Simulation summary

Formula; Case; Method; Remark; Result
substitutional C on an O site near the amorphous HfO2/amorphous In2O3 interface; d_int = 2.3 Å (in a-In2O3, from interface #1); r²SCAN; "one site in one model; shallow levels aren't counted; includes a wider rearrangement of the stack; a lower state of another sort isn't counted"; stable charge state q for any EF in the a-In2O3 gap 6 e
amorphous In-Ga mixed oxide with a molar In-to-Ga ratio of 2:1; "In atom (bonded to 6 O; 2.98 Å from the defect) at interstitial H (charge +1; as a hydroxyl; nearest metals In at 2.4 Å, In at 2.4 Å, In at 2.7 Å, Ga at 2.7 Å and Ga at 2.9 Å)"; LAK on r²SCAN geometries; "such values missed their lab check, which had only other elements; a learned potential made the glass"; ¹¹⁵In NMR quadrupolar coupling parameter C_Q 122 MHz